Calculated properties

Within LDA, rhombohedral sodium mercury phosphide Na4HgP2 [R-3m, rhombohedral] is found to have an average electron effective mass of 0.21 m_0.
Within r²SCAN, tetragonal Ba2AlTaO6 (barium aluminum tantalate) [P4/mmm, tetragonal] (+3.6% shear, axes [100] and [001]) (remark: doubtful) is found to have an average electron effective mass of 0.44 m_0.
Sc2TaNbO8 [P2] (+4.5% shear strain between [010] and [100]) was studied in r²SCAN, where its average electron effective mass equals 2.15 m_0.
orthorhombic ordered Zr0.75Ti0.25O2 [Amm2, orthorhombic] was studied in r²SCAN (remark: doubtful), where its average electron effective mass equals 2.51 m_0.
Within GGA-PBE, Pb3Zn2SeTe4 [C2/m] is found to have an average electron effective mass of 0.28 m_0.
orthorhombic ordered Sc0.5In0.25Al0.25N [Pmmm, orthorhombic] (+0.75% (001) biaxial strain) was studied in GGA-PBE, where its average electron effective mass equals 0.27 m_0.
tetragonal cesium niobium oxide Cs3NbO8 [I-42m, tetragonal] was studied in r²SCAN, where its average electron effective mass equals 2.17 m_0.
monoclinic ordered SnS0.5Te0.25Se0.25 [Pm, monoclinic] was studied in mBJ (remark: doubtful: the k-points may have missed a band edge, or a crossing of bands), where its average electron effective mass equals 0.36 m_0.